Computed values

Q: What does r²SCAN give for a random substitutional alloy of Ta0.233Ni0.767B (Cmcm, #63) (remark: The cell didn't keep the structure that is given, since its atoms moved up to 1.1 Å from their sites, so its values are those of a distorted form)?
A: The mean Ta–B bond distance in the given structure is 2.33 Å and the mean Ni–B bond distance in the given structure is 2.23 Å.